DFT results

[r2SCAN+rVV10] capacitor at V = 0 (film: wurtzite Al0.75Sc0.25N (0001), both electrodes: CoSi2 (111) with Si termination), 8 cation planes thick, ordered alloy with zigzag chains of the rarer cation, fluorite-type CoSi2 strained to fit the film, abrupt single-domain model, at the interface that the polarization points toward (remark: not checked against measurements; an electrode reconstructed): interfacial Al–Si contact density (Al in the film, Si in the electrode) = 8.4 per nm², smallest interatomic separation between film-side Al and electrode-side Si = 2.55 angstrom, average Al(film)–Si(electrode) bond length = 2.60 angstrom, interfacial Sc–Si contact density (Sc in the film, Si in the electrode) = 8.4 per nm², smallest interatomic separation between film-side Sc and electrode-side Si = 2.91 angstrom, average Sc(film)–Si(electrode) bond length = 2.95 angstrom